[r2SCAN meta-GGA] BBaF₂GaO₃ in P6₃/m, no. 176: electric field gradient V_zz at O = 7.20 ×10²¹ V/m², (V_xx − V_yy)/V_zz at the O site = 0.04, magnitude of the O quadrupole coupling constant = 4.46 MHz, frequency of the uppermost O NQR line = 1.34 MHz, electric field gradient V_zz at F = 6.16 ×10²¹ V/m², (V_xx − V_yy)/V_zz at the F site = 0.00